- Cd(OH)Cl (space group P6₃mc): r²SCAN+rVV10 mean net atomic charge of Cd from Bader analysis 1.31 e, mean net atomic charge of O from Bader analysis -1.22 e, mean net atomic charge of H from Bader analysis 0.59 e, mean net atomic charge of Cl from Bader analysis -0.68 e
- Y5AsS4 (space group Immm): r2SCAN interband contribution to ε2 at 3 eV 2.3, interband contribution to ε2 at 5 eV 4.7
- C₁₁H₁₂O₂ (space group P1̄): r²SCAN+rVV10 calculated lowest direct bandgap 3.43 eV
- Fe₂(C₂O₄)(HPO₄)₂·4H₂O (space group P2₁/c): r²SCAN+U+rVV10 iron 3d occupation number per atom 5.6, centre of gravity of the occupied Fe 3d states with respect to the top of the valence band -5.57 eV, hydrogen 1s occupation number per atom 0.4, centre of gravity of the occupied H 1s states with respect to the top of the valence band -7.03 eV, carbon 2p occupation number per atom 1.8, centre of gravity of the occupied C 2p states with respect to the top of the valence band -6.34 eV
- Na₃PaO₄ (space group Cmmm): HSE06 calculated lowest direct bandgap 4.99 eV, calculated fundamental gap including spin–orbit effects 4.87 eV, calculated direct gap Eg,dir with spin-orbit coupling included 4.87 eV
- Sr₃Cu₂Al₉ (space group Immm): r2SCAN copper 3d occupation number per atom 9.7, DOS-weighted average of E − EF over occupied Cu 3d states -3.52 eV, aluminum 3p occupation number per atom 2.5, DOS-weighted average of E − EF over occupied Al 3p states -2.76 eV
- spinel MgRh₂O₄: r²SCAN shifted to the HSE06 gap static refractive index n(0) 2.32, high-frequency dielectric constant 5.40, refractive index n (λ = 589 nm) 2.44, Abbe number Vd 14, direct absorption edge (α = 1 μm⁻¹) 3.33 eV, calculated absorption threshold measured from the band-gap energy 0.23 eV
- FrNa₂PS₄ (space group I4̄2m): r2SCAN r2SCAN band gap without spin-orbit coupling 2.98 eV
- Tl₂URu₃O₁₂ (space group P1): r2SCAN calculated electronic band gap 0.00 eV
- Mg5TeSe4 (space group P3m1): HSE06 calculated lowest direct bandgap 2.41 eV, calculated fundamental gap including spin–orbit effects 2.12 eV, calculated direct gap Eg,dir with spin-orbit coupling included 2.12 eV
- LiCd₄F₁₀ (space group C2/m): HSE06 calculated electronic band gap 3.45 eV
- YNiGa₂Al₄ (space group P4/mmm): r2SCAN mean net atomic charge of Y from Bader analysis 1.64 e, mean net atomic charge of Ni from Bader analysis -3.74 e, mean net atomic charge of Ga from Bader analysis -2.03 e, mean net atomic charge of Al from Bader analysis 1.54 e